Calculated properties

reaction Mo(Cp)* + H* → Mo* + CpH* on Mo(321) by r²SCAN+rVV10//rev-vdW-DF2 (remark: the same calculation in rev-vdW-DF2 missed its lab check; the saddle is only one stage's, and another may be higher; DFT didn't follow the whole path) => activation barrier with respect to the separately adsorbed reactants 1.88 eV
elementary step cyclo[C(CH(CH2)(CH3))CHCC(CH3)(O)CHCH]* + O* -> cyclo[C(CH(CH2)2)CHCC(CH3)(O)CHCH]* + OH* on the Ru(10-15) surface by optB88-vdW//rev-vdW-DF2 (remark: the same calculation in rev-vdW-DF2 missed its lab check) => activation barrier with respect to the separately adsorbed reactants 1.91 eV